In2Te6Zn3 (space group C2, #5) (temperature: 900, bands: hse06, carriers: electrons, doping: 19) was studied in strained cells' stresses (r2SCAN+rVV10), where its longitudinal modulus, as AMSET was given it equals 64 GPa.

Within strained cells' stresses (r2SCAN), CaO4Rh2 (space group Pnma, #62) is found to have a longitudinal modulus, as AMSET was given it of 320 GPa.